Calculated properties

the gas-phase reaction SiHCl3 + HF → SiHFCl2 + HCl by transition-state theory on PBE0-D3(BJ) (remark: not checked against measurements; the barrier from the reactants' complex may be much higher) -> base-10 logarithm of the per-molecule reaction rate in s⁻¹ at 200 °C and p(co-reactant) = 100 Pa -8.4, base-10 logarithm of the per-molecule reaction rate in s⁻¹ at 300 °C and p(co-reactant) = 100 Pa -6.4, base-10 logarithm of the per-molecule reaction rate in s⁻¹ at 400 °C and p(co-reactant) = 100 Pa -5.0
Cl on O's site in amorphous InGaZnO4 (cooled at 270 K/ps), at an O site originally bonded to Ga at 1.87 Å, Zn at 2.03 Å, Zn at 2.05 Å, In at 2.26 Å by HSE (remark: a learned potential made the glass; not checked against measurements; one site in one model; includes a lasting rearrangement of the glass) -> V_O filling energy per ½Cl2 (charge 0 vacant, +1 occupied, εF at the CBM, negative if energy is released) -1.97 eV, V_O filling energy per ½Cl2 (charge +2 vacant, +1 occupied, εF at the CBM, negative if energy is released) -1.48 eV
cyclic CCCH(O)CHCHCH adsorbed on the Mo(321) surface by rev-vdW-DF2 (remark: this method missed its lab check) -> E_form (ref. H2O(g), CH4(g), H2(g)) 4.21 eV
Os2Al3 (space group No. 139), jump of one matrix osmium atom into an adjacent vacant osmium site, hop length 3.03 Å, hop vector (0, 0, 0.21) in units of the lattice vectors a, b, c by RPBE + a wind-force scattering model (remark: the same calculation in r2SCAN missed its lab check; its sign is often wrong in transition metals) -> wind effective charge–resistivity product K for current along the hop direction (negative if the atom is pushed with the electrons) -227 micro-ohm cm
AlH3(a) → AlH2(a) + H(a) on the W(110) facet by optB88-vdW//rev-vdW-DF2 (remark: the same calculation in rev-vdW-DF2 missed its lab check) -> ETS − EIS, with the adsorbed reactant as initial state 0.05 eV, saddle-point energy with respect to the gaseous reactant -3.31 eV
amorphous Si3N4 with 4.3×10¹⁴ cm⁻² NH2 and 4.3×10¹⁴ cm⁻² NH, reaction [C5H9O2]* + HfCl4 → Cl* + [C5H9O2]HfCl3 at a full inhibitor layer of pivalic acid (bound by tBuCOOH + NH2* → C5H9O2* + NH3; 3.4 per nm²), less one molecule per cell,, at a gas pressure of 10 Pa, in a 1.16 nm² simulation cell by transition-state theory on r2SCAN+rVV10 (remark: not checked against measurements; an unconfirmed saddle; its edge-sharing tetrahedra may be unusually reactive; one patch of a glass that a learned potential made; the slab has a lower form; with estimated vibrations) -> log10(net TOF / s⁻¹) at 150 °C, without competing reactions -10.6, log10(net TOF / s⁻¹) at 250 °C, without competing reactions -7.4, log10(net TOF / s⁻¹) at 350 °C, without competing reactions -6.4
gaseous Ru(MeCp)⁻, triplet, anion of: (methylcyclopentadienyl)ruthenium by ωB97M-V//ωB97X-D3(BJ) (remark: a ground state's spin is unsure) -> ΔEel(triplet → quintet) -0.05 eV
gaseous SiO(OH)⁺, singlet, cation of: hydroxooxosilicon by ωB97X-D3(BJ) -> zero-point energy correction 0.444 eV
monoclinic hafnium dioxide (space group No. 14), Na_Hf, charge -3, atom: O with 2 Hf at 1.94 to 2.02 Å and 1 Na at 2.21 Å, 2.2 Å from the defect by r²SCAN -> ground-state partial charge on oxygen from Bader analysis -1.26 e, shift in the QTAIM atomic charge of O from its value in the defect-free crystal 0.04 e
amorphous TiO2 surface bearing 4.1 OH groups per nm², reaction O-H* + Ru(EtCp)(dmpd) → O-Ru(dmpd)* + EtCpH (Ru(EtCp)(dmpd) = (2,4-dimethylpentadienyl)(ethylcyclopentadienyl)ruthenium), 1.46 nm² surface unit cell by optB88-vdW//r2SCAN+rVV10 (remark: not checked against measurements; one patch of a glass that a learned potential made) -> E(adsorbed products) − E(separated reactants) -0.91 eV, overall reaction energy, separated reactants to separated products 0.80 eV, ΔE_des (gaseous product) 1.71 eV
isolated neutral Na–Cl atom pair, lowest-energy electronic solution found, head-on encounter, energy as ECM by scalar-relativistic Hartree-Fock (remark: not checked against measurements) -> r_min at 1000 eV 0.3835 Å, r_min at 3000 eV 0.2339 Å
aluminium nitride, V_Al, charge -2, spin 1/2, about Cs symmetry, nucleus: Al with 4 N at 1.86 to 1.90 Å, 1.88 Å from the atom with the most spin by PBEsol on HSE06 geometries (remark: the isotropic part lacks core polarization) -> ²⁷Al isotropic hyperfine coupling constant -18.7 MHz, ²⁷Al anisotropic hyperfine constant b (A∥ = a + 2b) 0.85 MHz
gaseous ZrFCl2, name: dichlorofluorozirconium by B2GP-PLYP-D3(BJ)//ωB97X-D3(BJ) (remark: not checked against measurements; a ground state's spin is unsure) -> EA (adiabatic) 1.25 eV, anion vertical electron detachment energy (VEDE) 1.33 eV
a-InGaZnO (In:Ga:Zn = 1:1:4), O atom (bonded to 1 Ga and 3 Zn; 3.86 Å from the defect) at interstitial H (charge -1; as H on metal; nearest metals Ga at 1.6 Å, Zn at 2.6 Å, Zn at 2.9 Å, Zn at 3.0 Å and Zn at 3.0 Å) by r²SCAN (remark: not checked against measurements; a learned potential made the glass; usually not the lowest form at this charge; without the cell's charged background, about 0.2 eV higher per unit of positive charge; with the core hole its sign may differ) -> initial-state contribution to the O 1s binding energy shift from the average over O atoms in the defect-free film 0.31 eV, ΔEB(O 1s, initial state) with respect to the same site in the defect-free cell 0.04 eV
hydroxylated rutile SnO2(110), with 4.7 terminal OH and 4.7 bridging OH per nm², after replacing 9.3 OH per nm² by F, surface unit cell of 1.29 nm² by r2SCAN+rVV10 (remark: from a provisional projection; sensitive to the slab's thickness) -> initial-state average ICOHP of the back bonds to O left unbroken, for surface Sn that gains 1 added F neighbors -4.54 eV, bond-averaged ICOHP for intact back bonds from surface Sn with 1 added F to neighboring O, after modification -4.38 eV
Ru(0001) with adsorbed HBr and no other surface species or termination layer, coverage 0.99 per nm², reacted: split into Br (on Ru) and H (on Ru), 1 Br-H bond opened by RPBE (remark: the same calculation in r2SCAN+rVV10 missed its lab check; other products may be lower) -> adsorption energy with surface reaction, referenced to the gas-phase molecule (exothermic negative) -2.03 eV